Computed values

Task: estimate the rev-vdW-DF2 result for CH3CCH adsorbed on Al-terminated γ-TiAl(110).
Answer: nearest-neighbour C_ads–Al_surf distance 2.07 Å, nearest-neighbour C_ads–Ti_surf distance 2.19 Å, maximum C-H bond length within the adsorbate 1.11 Å and length of the longest C-C bond within the adsorbed species 1.52 Å